PtNi2Al (space group I-4m2) / rMS-RPBEl / energy of formation -0.58 eV/atom
Hf4Ge4Se3S (space group #107) / DFT (r2SCAN) / energy of formation -1.08 eV/atom
RuCo5 (space group #65) / DFT (LDA) (remark: doubtful: it includes the strain energy of another functional's geometry) / energy of formation 0.19 eV/atom
ScZnGaIn (space group #47) / MACE-MPA-0 (machine-learned potential) / energy of formation -0.38 eV/atom
La5YAu4Ag2 (space group #107) / DFT-PBEsol / energy of formation -0.59 eV/atom
Mg2CuAlSe4 (space group #121) / PET-OMAD-S (machine-learned potential) / energy of formation -0.89 eV/atom
BeSiBi2 (space group I-42d) / SCAN+rVV10 / energy of formation 0.33 eV/atom
PtAu2Al (space group #140) / hybrid DFT (HSE06) / energy of formation -0.42 eV/atom